{"compound": "ordered ZnSn0.5Si0.5Sb2", "space_group": "I-4, no. 82", "method": "r²SCAN", "computed Kane energy at the minimum direct band gap [eV]": 15.53, "computed optical absorption edge minus bandgap [eV]": 0.21}
{"compound": "NaBa2NH2", "space_group": "P-3m1, no. 164", "method": "r²SCAN+rVV10", "computed Kane energy at the minimum direct band gap [eV]": 0.06, "computed optical absorption edge minus bandgap [eV]": 0.16}
{"compound": "PdSBrCl", "space_group": "P-1, no. 2", "method": "r²SCAN+rVV10", "computed Kane energy at the minimum direct band gap [eV]": 0.24}
{"compound": "disodium acetylide", "space_group": "I41/acd, no. 142", "method": "r²SCAN", "computed Kane energy at the minimum direct band gap [eV]": 0.02}
{"compound": "BaAl2Se4", "space_group": "Cccm, no. 66", "system": "gap: G0W0, wavelength: 230, thickness: 500", "method": "r²SCAN", "computed Kane energy at the minimum direct band gap [eV]": 0.00}
{"compound": "Ge2SiC3", "space_group": "Cmc21, no. 36", "system": "gap: HSE06, wavelength: 589, thickness: 500", "method": "r²SCAN", "computed Kane energy at the minimum direct band gap [eV]": 0.05}
{"compound": "perovskite strontium hafnium sulfide", "method": "r²SCAN", "computed Kane energy at the minimum direct band gap [eV]": 0.00}
{"compound": "BT2", "space_group": "C2/m, no. 12", "method": "r²SCAN", "computed Kane energy at the minimum direct band gap [eV]": 0.19}
{"compound": "KGa2H2Te", "space_group": "Cm, no. 8", "method": "r²SCAN", "computed Kane energy at the minimum direct band gap [eV]": 11.06, "computed optical absorption edge minus bandgap [eV]": 0.02}
{"compound": "AgGa3As2Se2", "space_group": "P-4m2", "method": "r²SCAN+rVV10", "computed Kane energy at the minimum direct band gap [eV]": 4.94}
{"compound": "BaAgP", "space_group": "P63/mmc, no. 194", "system": "gap: HSE06, wavelength: 589, thickness: 500", "method": "r²SCAN", "computed Kane energy at the minimum direct band gap [eV]": 6.71}
{"compound": "ordered CaMgGe0.5Si0.5", "space_group": "P4mm, no. 99", "method": "r²SCAN", "computed Kane energy at the minimum direct band gap [eV]": 0.00}